DFT results

With DFT-PBEsol, we obtain for AlGaO3 (space group No. 8) (at 1.5 GPa) an effective mass of electrons of 0.32 m₀. Calculations on Sr2MgWO6 (space group I4/m) (-3.6% biaxial strain in the (001) plane) with DFT-PBE (remark: doubtful) yield an effective mass of electrons of 1.35 m₀. With DFT-PBEsol, we obtain for VTaO5 (space group No. 11) (-3% uniaxial strain along [100]) (remark: doubtful) an effective mass of electrons of 3.57 m₀. Calculations on ZrHfCa2O6 (space group No. 123) with DFT-PBEsol yield an effective mass of electrons of 0.50 m₀. Calculations on MoWS2Se2 (space group No. 156) (at 1 GPa) with PBE+D3(BJ) yield an effective mass of electrons of 0.52 m₀. Calculations on TaScO4 (space group No. 115) with WC (remark: doubtful) yield an effective mass of electrons of 0.63 m₀. With LDA (VWN), we obtain for MgBa2TeO6 (space group Fm-3m) an effective mass of electrons of 0.34 m₀. Calculations on CdPbSSe (space group No. 160) (+1.5% biaxial strain in the (0001) plane) with vdW-DF-C09 yield an effective mass of electrons of 0.21 m₀. With DFT-PBEsol, we obtain for PbCdSeTe (space group No. 156) (remark: doubtful) an effective mass of electrons of 0.35 m₀. Calculations on a sheet of WMo3SSe7 with DFT-PBE yield an effective mass of electrons of 0.50 m₀. Calculations on Zr2LaKO6 (space group No. 121) (-0.8% biaxial strain in the (001) plane) with DFT-PBE (remark: doubtful) yield an effective mass of electrons of 6.81 m₀. With DFT-PBEsol, we obtain for Al3GaO6 (space group No. 8) an effective mass of electrons of 0.36 m₀.